{"compound": "Ca5VO6", "space_group": "C2/m", "method": "PBEsol", "remark": "not the ground state; without LO-TO splitting", "highest phonon wavenumber at q = 0 (without LO–TO splitting) [cm⁻¹]": 477}
{"compound": "cubic AlCu2Ni", "space_group": "F-43m, #216", "method": "SevenNet-0 (machine-learned potential)", "remark": "without LO-TO splitting", "highest phonon wavenumber at q = 0 (without LO–TO splitting) [cm⁻¹]": 273}
{"compound": "τ-manganese aluminum", "space_group": "P4/mmm, #123", "system": "-0.8% (110) biaxial strain", "method": "r²SCAN+SOC", "magnetic moment [μB/atom]": 1.34}
{"compound": "orthorhombic Au2Na4PAs", "space_group": "Amm2, #38", "method": "HISS", "transverse acoustic velocity v_T in polycrystalline form [km s⁻¹]": 1.692, "θ_D from the mean sound velocity [K]": 199.8}
{"compound": "triclinic SrB2SiS6", "space_group": "P1, #1", "method": "PBEsol", "remark": "without LO-TO splitting", "highest phonon wavenumber at q = 0 (without LO–TO splitting) [cm⁻¹]": 711}
{"compound": "Cu2Al", "space_group": "Fm-3m", "method": "LDA", "atomic volume [Å3/atom]": 14.2}
{"compound": "Hf6C", "space_group": "P-31m", "method": "PBEsol", "B_0 [GPa]": 125}
{"compound": "monoclinic N2S3O2", "space_group": "C2/c, #15", "method": "rVV10", "atomic volume [Å3/atom]": 16.9}